Calculated properties

monoclinic TlBa₂NbO₆ (thallium barium niobium oxide) (C2/m, monoclinic) was studied in r2SCAN meta-GGA, where its volume equals 15.0 Å³ per atom.
trigonal CsPbBiF₆ (cesium lead bismuth fluoride) (P3m1, trigonal) was studied in HSE06 hybrid DFT, where its calculated least direct gap equals 5.35 eV.
tetragonal EuTe₂ (europium telluride) (I4/mcm, tetragonal) was studied in DFT (PBE), where its largest atomic moment equals 6.80 μB, its magnetisation equals 0.00 T, its size of the spin polarisation at Fermi level equals 0.0 % and its lead of parallel spins over the best other order equals -1.6 meV per magnetic atom.
Within r2SCAN+U, monoclinic NaMnO₂ (sodium manganese oxide) (Cm, monoclinic) is found to have a net magnetic moment of 0.00 μB per atom.
monoclinic CsInTe₃ (cesium indium telluride) (P2₁/c, monoclinic) was studied in r2SCAN+rVV10, where its mass that the first step takes up as O2 equals 3.8 %.
hexagonal GdRu₆P₄ (gadolinium ruthenium phosphide) (P6̄m2, hexagonal) was studied in r2SCAN meta-GGA, where its shear modulus equals 112 GPa and its Young's modulus equals 291 GPa.
Na7BaUP (P4/nmm) was studied in r2SCAN meta-GGA, where its size of the spin polarisation at Fermi level equals 23 %.
monoclinic Ba₄NI₂Cl₃ (C2, monoclinic) was studied in r2SCAN+rVV10, where its formation energy equals -2.17 eV per atom.
orthorhombic Y₂Cu₂O₅ (yttrium copper oxide) (P2₁2₁2, orthorhombic) was studied in r2SCAN meta-GGA, where its largest atomic moment equals 0.64 μB, its magnetisation equals 0.00 T and its lead of parallel spins over the best other order equals -1.9 meV per magnetic atom.
LiScS2 (R-3m) was studied in PBEsol, at 300 K with vibrations, where its volume at 300 K with vibrations by PBEsol equals 17.67 Å³ per atom.
Within r2SCAN meta-GGA, orthorhombic CaMgC (calcium magnesium carbide) (Pnma, orthorhombic) is found to have a calculated band gap of 0.58 eV.
cubic CeNi₄Tl intermetallic (F4̄3m, cubic) was studied in r2SCAN meta-GGA, where its calculated band gap equals 0.00 eV.